rhombohedral aluminum trifluoride, sulfur incorporated on the fluorine sublattice, with the pure elements as reservoirs by r²SCAN with HSE06 band edges (remark: not checked against measurements) => formation energy (EF = Eg/2) 7.05 eV, stable charge state q at midgap EF 0.00 e
monoclinic hafnium dioxide, gold incorporated on the hafnium sublattice, net spin 0 μB at charge -1 and 1 μB at charge -2 by r²SCAN (remark: such values missed their lab check) => lattice relaxation energy in charge state -1, starting from the relaxed structure of charge state -2 1.18 eV, Huang–Rhys factor for lattice relaxation after the charge-state change -2 → -1, evaluated in charge state -1 26, 1D effective phonon energy ħΩ, charge -1, -1/-2 CCD 40 meV, lattice relaxation energy in charge state -2, starting from the relaxed structure of charge state -1 1.23 eV, Huang–Rhys factor for lattice relaxation after the charge-state change -1 → -2, evaluated in charge state -2 29, 1D effective phonon energy ħΩ, charge -2, -1/-2 CCD 37 meV
t-Hf0.5Zr0.5O2 (001) slab in vacuum (P42/nmc, 6 cation layers), indexed on a 3.6 × 3.6 × 5.2 Å cell, Hf and Zr in alternate planes, with 1 × (O replaced by 2 F) on each face per 26 Å² cell by r²SCAN+rVV10 (remark: not checked against measurements; the film left that phase as it relaxed, and what it became depends on the search) => mean bond length of surface fluorine with 2 cation neighbours 2.11 angstrom, Bader partial charge averaged over surface fluorine atoms bridging 2 cations -0.75 e, mean bond length of surface oxygen with 2 cation neighbours 1.94 angstrom, Bader partial charge averaged over surface oxygen atoms bridging 2 cations -1.17 e, mean bond length of surface oxygen with 3 cation neighbours 2.09 angstrom, Bader partial charge averaged over surface oxygen atoms bridging 3 cations -1.32 e
antiparallel bilayer of BN sliding from Ab Ba to Ab Cb stacking, sites lettered from the bottom, anions in capitals by optB86b-vdW (remark: not checked against measurements) => lattice constant a (taken from the isolated layer and kept fixed) 2.510 angstrom
solid Al(C9H11F6N2O)(Me)2 (C9H11F6N2O has SMILES CN(C)CCN=C(C=C([O-])C(F)(F)F)C(F)(F)F), molecular crystal, space group P21/c, 4 formula units per primitive cell, hypothetical packing copied from the In analogue, an ordered model of a disordered crystal by rev-vdW-DF2 => average length of the Al–O bonds 1.968 angstrom, average length of the Al–N bonds 2.134 angstrom, average length of the Al–C bonds 1.995 angstrom, nearest F–H distance between neighboring molecules 2.33 angstrom, nearest F–C distance between neighboring molecules 2.94 angstrom, minimum intermolecular H–H distance 2.22 angstrom
the reaction SiI2* → SiI* + I* on Si-terminated ZrSi2(021) (axes c < a < b) by rev-vdW-DF2 (remark: not checked against measurements) => reaction energy with each species adsorbed separately -1.06 eV
amorphous TiO2 surface with an OH density of 4.1 nm⁻², reaction OH* + AcOH → OAc* + H2O (AcOH = acetic acid), 1.46 nm² cell, gas at 10 Pa by transition-state theory on optB88-vdW//r²SCAN+rVV10 (remark: r2SCAN+rVV10 missed its lab check on sticking probabilities; one patch of a glass that a learned potential made) => Arrhenius Ea of the reaction from the adsorbed state at 250 °C 0.17 eV, log k (base 10, k in s⁻¹) for the surface reaction from the adsorbed state at 250 °C 11.1, common logarithm of the rate coefficient for the reverse process (per second) at 250 °C 12.7, log10 of the reactive sticking coefficient at 250 °C 0.0
gas-phase reaction Si(OMe)3(OEt) → SiH(OMe)3 + MeCHO by transition-state theory on ωB97M-V//PBE0-D3(BJ) (remark: not checked against measurements) => log10 of the first-order rate coefficient at the high-pressure limit, in s⁻¹, at 200 °C -21.1, log10 of the first-order rate coefficient at the high-pressure limit, in s⁻¹, at 300 °C -15.1, log10 of the first-order rate coefficient at the high-pressure limit, in s⁻¹, at 400 °C -10.9
O-site vacancy at the (010)-plane 180° domain wall in Pca2₁ orthorhombic Hf0.5Zr0.5O2, with the tetragonal pattern reversed and the polar layers in register, which is locally Pbca, cations ordered in planes that alternate along c, charge +2, defect at (0.25, 0.25, 0.25) of the non-polar parent's cell, 4-fold O site, one defect per 53 Å² of wall, wall moving with oxygen crossing the cation plane by LDA on r²SCAN+rVV10 geometries (remark: not checked against measurements; uncorrected for its images' field, which can attract the wall) => energy barrier for the domain wall to step through the defect in the easier direction 1.149 eV, migration barrier for the domain-wall step through the defect, harder direction 1.204 eV, overall DW propagation barrier across the defect site (easier direction) 1.195 eV, Ea for domain-wall motion past the defect (overall, hard direction) 1.272 eV
bare W(110), dichlorobis(cyclopentadienyl)hafnium adsorbed on a full inhibitor layer of (dimethylamino)trimethylsilane (bound by SiMe3(NMe2) → SiC5H14N* + ½ H2; 2.0 per nm²), less one molecule per cell,, 1.48 nm² cell by transition-state theory on r²SCAN+rVV10 (remark: not checked against measurements; with estimated vibrations) => Arrhenius activation energy of molecular desorption at 250 °C 1.92 eV, log10 A (s⁻¹), molecular desorption, 250 °C 18.8, common logarithm of k_des in s⁻¹ for the molecularly adsorbed species leaving intact at 150 °C -4.1, common logarithm of k_des in s⁻¹ for the molecularly adsorbed species leaving intact at 250 °C 0.3, common logarithm of k_des in s⁻¹ for the molecularly adsorbed species leaving intact at 350 °C 3.2
elementary step CH3OH* + * → CH2OH* + H* on Al3Ta(110) with Al termination by r²SCAN+rVV10//rev-vdW-DF2 (remark: not checked against measurements) => reaction energy with each species adsorbed separately 0.44 eV
silicon-rich amorphous SiN:H network in which H makes up 13% of the atoms (Si52N56H16 cell), reaction Si-Si + H2O → Si-OH + H-Si of one molecule with one Si-Si bond, at one 2.5 Å bond picked as typical, with the attacked Si bonded to 3 N and 1 Si, and the leaving Si to 3 N and 1 Si at angles of 81°, 109° and 133° to the bond, at the transition state by r²SCAN+rVV10 (remark: the glass is a bond-switching model; the attacked bond doesn't fully break) => imaginary wavenumber ν̃‡ with the spectator glass atoms fixed 1303 cm^-1, separation between the attacked Si and the departing Si 2.70 angstrom, distance between the attacked Si and the O of the molecule 1.88 angstrom, distance between the O of the molecule and the transferred H 1.21 angstrom, Si(leaving)–H(transferred) distance 1.82 angstrom
gas-phase reaction [Pb(NH2)2]2 → 2 Pb(NH2)2 by ωB97M(2)//PBE0-D3(BJ) (remark: not checked against measurements) => ΔH_diss(298 K) 150.2 kJ mol⁻¹
bare amorphous InGaZnO4, etch step HF(g) → F (on 1 Zn) + H (on 1 O) (HF splitting its H-F bond, starting over Zn and O), 1.16 nm² cell by r²SCAN+rVV10 (remark: not checked against measurements; one patch of a glass that a learned potential made) => adsorption energy of the unreacted molecule (negative = exothermic) -0.60 eV, reaction energy from the separated reactants to the product -1.73 eV, net energy change ΔE from infinitely separated reactants to the lowest-energy product structure found for the same dissociation (whether or not bonded as in the equation) -1.81 eV
a free-standing (100) film of 3 cation layers cut from monoclinic (P21/c) ZrO2, bare by HSE06 on r²SCAN+rVV10 geometries (remark: not checked against measurements; the k-mesh can miss a band edge) => ionization energy of the surface with the higher vacuum level 7.65 eV, depth of the valence band maximum below the lower of the two surface vacuum levels 6.41 eV, electron affinity of the surface with the higher vacuum level 3.39 eV, electron affinity (EA) on the lower-vacuum-level side 2.15 eV, theoretical band-gap energy (counting any surface states) 4.27 eV
rhenium in place of an tantalum atom in amorphous Ta4N5, mean over sites by PBEsol on r²SCAN geometries (remark: not checked against measurements; a learned potential made the glass) => formation energy of the substitutional atom, bulk Re and Ta references 2.55 eV